First-principles data

AM05 run on Si₂CGe (space group P4̄m2), antimony dopant on a germanium site (SbGe), 1 in 8 finished: N(E) within ~0.4 eV of E_F = 0.165 states/eV per atom
DFT-PBEsol run on HfTaZr₂Nb₄W₄ (space group Pmm2) finished: mean atomic volume = 18.5 Å³ per atom
PBEsol+D3(BJ) run on SnO2, P substituting for O in a sheet, 7.14% P (remark: doubtful) finished: conduction band minimum below the vacuum level = 6.59 eV
PET-OMAD-S (machine-learned potential) run on B20 RuGe, phosphorus dopant on a germanium site (PGe), 1 in 16 finished: energy of substitution = -0.58 eV